Calculated properties

Within LAK on r2SCAN geometries, an O atom (bonded to 2 In and 1 Ga at 1.81 to 2.09 Å) in amorphous InGaZnO4 (cooled at 270 K/ps) (defect-free, quenched sample 4) (remark: such values missed their lab check; a learned potential made the glass) is found to have a C_Q(¹⁷O) of 4.04 MHz.